Calculated properties

Compound	System	Method	Remark	Result
Ti–O bond cleavage in the titanium silicate cluster model Ti(OH)3–OSi(OH)3 by aqueous H2O2 with the reagent's O–O bond left intact	3 additional explicit waters, etchant concentration 1 mol/L, via initial coordination of the entering group to the metal	ωB97M-V/C-PCM//B3LYP-D4	this method missed its lab check; includes the metal's uptake of water; the metal may hold too few waters; forms with a further bridge, which can be much lower, were left out	free-energy change from the separated reactants to the third intermediate at 25 °C (scissile bond intact, incoming non-water group coordinated to the metal) -45.4 kJ mol⁻¹; Gibbs free energy of the fourth transition state (H transfer) relative to the separated reactants at 25 °C 3.4 kJ mol⁻¹; relative Gibbs energy of intermediate 4 with respect to the separated reactants, with the bond intact and a new group other than water on the metal, at 25 °C -13.2 kJ mol⁻¹; ΔG(TS5, Ti-O breaking) at 25 °C relative to separated reactants -7.4 kJ mol⁻¹; Gibbs energy ΔG of the post-reactive complex relative to the reactants at infinite separation (25 °C) -13.1 kJ mol⁻¹
aqueous cleavage of the Si-N bond of SiCl(OH)2-NHSiH3 (a cluster model of nitride with leftover Cl) by F⁻ with NH4⁺	3 extra explicit H2O, [preassociated etchant] = 1 M, associative mechanism	r²SCAN-D4/SMD//B3LYP-D4	this method missed its lab check	Gibbs energy of the third reaction intermediate (adduct) minus the summed Gibbs energies of the individual reactants at 25 °C 6.7 kJ mol⁻¹; free energy of the Si–N bond-breaking transition state TS4 relative to the isolated reactants at 25 °C 15.7 kJ mol⁻¹; Gibbs energy ΔG of the post-reactive complex relative to the reactants at infinite separation (25 °C) -23.8 kJ mol⁻¹